gaseous BH2(NH2), name: aminoborane; G0W0@ωB97X-D3(BJ)//ωB97X-D3(BJ) (remark: not checked against measurements); IE of occupied level 6, numbered from the top with degenerate levels merged 27.8 eV
gaseous B2H6, name: diborane; G0W0@ωB97X-D3(BJ)//ωB97X-D3(BJ) (remark: not checked against measurements); IE of occupied level 6, numbered from the top with degenerate levels merged 22.0 eV